First-principles data

## gas-phase electron-impact dissociative ionization WCl4Br + e⁻ → Br⁺ + WCl4 + 2e⁻
ωB97M-V//ωB97X-D3(BJ) results
remark: not checked against measurements
thermochemical threshold energy at 0 K: 13.64 eV

## stack of two identically oriented MoS2 monolayers gliding from the AbA BcB to the AbA CaC arrangement, compressed along the stacking direction at 4 GPa, stacking written bottom first, anions in caps
optB86b-vdW results
remark: not checked against measurements
lattice constant (fixed at the lone layer's): 3.161 Å
change in the electrostatic potential step (vacuum above minus below): 219.3 mV
switchable 2D polarization (half the magnitude of the change in the vertical dipole per area): 0.971 pC/m
2D elastic constant C11 of one layer: 138.8 N/m
2D elastic constant C12 of one layer: 32.5 N/m

## elementary step C2H5* → CH3CH* + H* at the Al/Ir-terminated (110) surface of IrAl
harmonic transition-state theory on optB88-vdW//rev-vdW-DF2 results
remark: the same calculation in rev-vdW-DF2 missed its lab check on barriers
log10 of the forward rate constant in s⁻¹ (200 °C): 7.7
log10 of the forward rate constant in s⁻¹ (300 °C): 8.5
log10 of the forward rate constant in s⁻¹ (400 °C): 9.2
log10 of the backward rate constant in s⁻¹ (300 °C, per site at unit coverages): 7.6

## amorphous Si3N4 with 4.3 NH2 and 4.3 NH per 100 Å² of surface, reaction [C2H3O2]* + Ru(tmm)(CO)3 → [C2H3O2]Ru(tmm)(CO)2* + CO (Ru(tmm)(CO)3 = tricarbonyl(trimethylenemethane)ruthenium) at a full inhibitor layer of acetic acid (bound by AcOH + NH2* → C2H3O2* + NH3; 4.3 per nm²), A = 1.16 nm², P = 10 Pa
transition-state theory on ωB97M-V//r²SCAN+rVV10 results
remark: not checked against measurements; an unconfirmed saddle; its edge-sharing tetrahedra may be unusually reactive; one patch of a glass that a learned potential made; the slab has a lower form; with estimated vibrations
log10 of the net rate per site in s⁻¹, ignoring competing reactions (150 °C): -14.9
log10 of the net rate per site in s⁻¹, ignoring competing reactions (250 °C): -12.1
log10 of the net rate per site in s⁻¹, ignoring competing reactions (350 °C): -10.2

## amorphous SiO2 with 4.1 OH/nm², reaction Ru(tmm)(CO)3 → Ru(tmm)(CO)2* + CO (Ru(tmm)(CO)3 = tricarbonyl(trimethylenemethane)ruthenium) at a full inhibitor layer of 1,2,4-triazole (bound by triazole + OH* → C2H2N3* + H2O; 3.4 per nm²), less one molecule per cell,, 1.45 nm² of surface per supercell
r²SCAN+rVV10 results
remark: not checked against measurements; one patch of a glass that a learned potential made; the slab has a lower form
transition-state energy (relative to the separated reactants): 1.35 eV
activation barrier (from the adsorbed state): 2.01 eV
shift of the transition-state energy by the inhibitor (inhibited less uninhibited surface, each at its best site): 0.31 eV
reaction energy (from the separated reactants to the adsorbed products): 1.06 eV
reaction energy (from the separated reactants to the separated products): 1.32 eV

## aqueous species TeO(C2H4NO2)(OH)4⁻, octahedral, singlet, ligand bound by 1 amine N; ligand, in any protonation state: glycinate
ωB97M-V/SMD//B3LYP-D4 with no outer waters results
intrinsic atomic orbital charge on Te: 2.74 e
intrinsic atomic orbital charge on the glycinate ligand: -0.55 e
mean intrinsic atomic orbital charge per hydroxide ligand: -0.51 e
intrinsic atomic orbital charge on the oxo ligand: -1.14 e
intrinsic atomic orbital charge on the most positive H: 0.409 e

## amorphous In-Zn-O with In:Zn = 1:3, random O atom, no defects
LAK with a full core hole on r²SCAN geometries results
remark: such values missed their lab check; a learned potential made the glass
centroid of the O K-edge absorption (over 528 to 548 eV, with 1 eV broadening, calibrated to ZnO's measured peak, mean over the 6 sites where it's bonded to 2 In and 2 Zn): 538.44 eV
centroid of the O K-edge absorption (over 528 to 548 eV, with 1 eV broadening, calibrated to ZnO's measured peak, mean over the 3 sites where it's bonded to 3 In and 1 Zn): 538.26 eV
centroid of the O K-edge absorption (over 528 to 548 eV, with 1 eV broadening, calibrated to ZnO's measured peak, mean over the 11 sites where it's bonded to 1 In and 3 Zn): 538.49 eV
centroid of the O K-edge absorption (over 528 to 548 eV, with 1 eV broadening, calibrated to ZnO's measured peak, mean over the 6 sites where it's bonded to 4 Zn): 538.60 eV

## the reaction RhF5* → RhF4* + F* on Rh(111)
rev-vdW-DF2 results
Rh-F distance in the transition state (breaking bond): 2.49 Å
magnitude of the transition state's imaginary frequency (rigid slab): 156 cm-1
net Bader charge on the adsorbate in the transition state: -1.48 e
zero-point correction to the forward barrier: -0.04 eV